DFT results

compound	space group	case	functional	remark	substitution energy E_sub [eV]
Al7Co3MoTa	P1, No. 1	Si_Al (next to 10 Al, 1 Mo and 1 Ta), substituted fraction x = 1/21	r2SCAN	-	0.18
CdHg3Te4	Amm2, No. 38	Au_Hg (site 1 of 2), substituted fraction x = 1/12	r2SCAN	-	0.77
Al7As2P5	Cm, No. 8	Sn_Al (site 6 of 7), substituted fraction x = 1/21	MACE-MPA-0 (machine-learned potential)	-	1.41
V2O3F3	P1	W substituting for V (site 1 of 4), 1 in 12	SOGGA	doubtful: it includes the strain energy of another functional's geometry	1.17
hexagonal GeSb4Te7	P-3m1	Lu-on-Sb substitution (site 1 of 2), substitution level 1/12	SCAN+rVV10	doubtful: it includes the strain energy of another functional's geometry	-2.95
SnTe2	P63mc	Bi substituting for Sn, 1 in 8	HSE06+D3(BJ)	-	0.40
Ga5YZn	P4/mmm, No. 123	In_Ga (11-fold site), substituted fraction x = 1/20	optPBE-vdW	doubtful: it includes the strain energy of another functional's geometry	0.25
β-Nb2C	P-31m	Mg substituting for Nb, 1 in 18	HSE06	doubtful: it includes the strain energy of another functional's geometry	2.48
K2NiF4-type Ca2O4Si	-	Pd_Ca, substituted fraction x = 1/10	PBEsol	-	7.73
perovskite FeO3Sr	-	Ir_Sr, substituted fraction x = 1/8	r2SCAN	-	8.32
PdRuF6	R-3	Fe substituting for Ru, 1 in 4	r2SCAN+rVV10	doubtful: the run may have ended in a false, metastable or unconverged electronic or spin state	-2.48
CdHg2S2Se	C2	Br substituting for Se, 1 in 4	r2SCAN+D3(BJ)	-	0.51
CrGa2AlO6	R3	Pt substituting for Cr, 1 in 4	HSE06	doubtful: it includes the strain energy of another functional's geometry	6.66
Ca2IrNi4Sb3	C222, No. 21	Ge_Sb (4-fold site), substituted fraction x = 1/9	GAM	doubtful: it relaxed to a cell whose proportions differ from the given one's by over 8%	0.13
Hg4SeTe3	Pmn21	Cl substituting for Se, 1 in 4	PBEsol	doubtful	-0.13
FeNiPt2	P4/mmm, No. 123	Co_Fe, substituted fraction x = 1/8	BEEF-vdW	doubtful: it includes the strain energy of another functional's geometry	0.56
TaP	I41md	Sn substituting for Ta, 1 in 18	HSE06	doubtful: it includes the strain energy of another functional's geometry	5.18
As6Ga5In3P2	P1, No. 1	Pb_Ga (site 1 of 5), substituted fraction x = 1/10	HSE06	doubtful: it includes the strain energy of another functional's geometry	1.79
Ga2S2Se	I41md	Al substituting for Ga, 1 in 12	HSE06	doubtful: it includes the strain energy of another functional's geometry	-0.92
Ge2Ni2PdPt	P4mm, No. 99	Cu_Pd, substituted fraction x = 1/4	TM	doubtful: it includes the strain energy of another functional's geometry	1.37
Cr5S8	C2/m, No. 12	Se_S (site 2 of 3), substituted fraction x = 1/16	HSE06	not the ground state	0.24
AgBaLaS3	Cmcm, No. 63	Sb_S (5-fold site), substituted fraction x = 1/18	optB88-vdW	doubtful: it includes the strain energy of another functional's geometry	3.26
BeTe4Zn3	I-42m, No. 121	Sb_Te, substituted fraction x = 1/16	HSE06	doubtful: it includes the strain energy of another functional's geometry	1.95
Ba2O2SeTeZn2	P3m1, No. 156	As_Se, substituted fraction x = 1/4	HSE06	-	2.68